Computed values

Compound, System, Theory, Remark, Result
surface reaction BH3(ads) + Br(ads) → BH2(ads) + HBr(ads) on Mo(110) bearing 6.2 preadsorbed Br per nm², 1.12 nm² cell, rev-vdW-DF2, not checked against measurements, "reaction energy E_rxn, non-interacting separate adsorbates 1.93 eV"
W(C2H5)F adsorbed on W(110), -, r2SCAN+rVV10//rev-vdW-DF2, the same calculation in rev-vdW-DF2 missed its lab check, "reaction energy to form it from solid tungsten and gaseous CH4, HF and H2 -0.17 eV"